Simulation summary

MgCd5Te6 (#21), +3% shear, axes [010] and [001] by r2SCAN -> energy difference ΔE with respect to the unstrained lattice 1.930 meV/atom, shearing stress (τ) 0.590 GPa
silicon ditelluride (#72), under 6 GPa pressure by r²SCAN+D3(BJ) -> frequency of the lowest Γ-point optical mode (negative values denote imaginary frequencies) 57.31 cm⁻¹
ScRh2NiB (#123), ε_biax = +3% in the (110) plane, all other strains zero by HSE06 -> frequency of the lowest Γ-point optical mode (negative values denote imaginary frequencies) 115.4 cm⁻¹
Mg3PdGa2Al3 (#189) by HSE06 -> calculated band-gap energy 0.00 eV
MoRu2 (#187) by HSE06 -> atomic volume 13.9 Å3/atom
GaAl3As2PSb (#8) by LDA -> conduction-band effective mass 0.15 m_e
In2Al2AsSb3 (#115), keeping the In2Al2PSb3 lattice by r2SCAN -> mean distance to the closest neighbouring atom 2.651 Å, average nearest-neighbor distance at the 4-coordinate As site 2.646 Å
LuCu4In (#216) by PET-MAD-S 1.6 (machine-learned potential) -> frequency of the lowest Γ-point optical mode (negative values denote imaginary frequencies) 121.9 cm⁻¹
sodium manganese trichloride (#148), (11-20) in-plane biaxial strain of -1.5% by PBEsol+DMFT -> maximum long-time d-shell magnetic moment in the paramagnetic phase 4.878 μB, largest instantaneous d-electron local moment 4.890 μB
Sr2Ca2Ru4SiGe3 (#107), (001) in-plane biaxial strain of +2.4% by MACE-MPA-0 (machine-learned potential) (remark: without LO-TO splitting) -> highest-frequency Γ mode without LO–TO splitting 318 cm⁻¹
Sr3SnO4 (Amm2) by SevenNet-0 (machine-learned potential) (remark: without LO-TO splitting) -> highest-frequency Γ mode without LO–TO splitting 396 cm⁻¹
SrGa3Si (#107), keeping the SrAl3Si lattice by MS-PBEl (remark: doubtful) -> density of electronic states g(E) within roughly 0.2 eV on either side of the Fermi level 0.300 states/eV per atom
Ti3MoRu4 (#123) by HSE06 -> calculated band-gap energy 0.00 eV
Ga2SbBi (I-42d) by r2SCAN (remark: without LO-TO splitting) -> highest-frequency Γ mode without LO–TO splitting 214 cm⁻¹
MoWSi2C4 (#156) by r²SCAN+SOC -> formation energy 0.13 eV/atom
InGaZnO4 (R3m), at 2.5 GPa by HSE06 -> calculated band-gap energy 3.08 eV [lab value: InGaZnO4 (phase not stated) at ambient pressure: band gap = 3.4 eV]
LuNbAl4 (F-43m) by HSE06 -> bulk modulus B0 116 GPa
CaAgZnSi2 (I-4m2) by MACE-MPA-0 (machine-learned potential) -> frequency of the lowest Γ-point optical mode (negative values denote imaginary frequencies) 69.41 cm⁻¹
Sn2GeSSe5 (#156) by r2SCAN (remark: doubtful) -> average high-frequency dielectric constant 9.991, n∞ (orientational average) 3.161
Zr2MnTi3Nb3Au3 (Cmm2) by PBEsol -> magnetic moment per atom 0.12 μB per atom
CuAgZnGeS4 (#82) by LDA -> frequency of the lowest Γ-point optical mode (negative values denote imaginary frequencies) 59.65 cm⁻¹
La2AlCd (#123) by PET-OMat-S (machine-learned potential) -> atomic volume 29.0 Å3/atom
Ce3CoSn (#221) by optB86b-vdW+U -> atomic volume 26.3 Å3/atom
Mg7In (#225) by PBEsol (remark: without LO-TO splitting) -> highest-frequency Γ mode without LO–TO splitting 255 cm⁻¹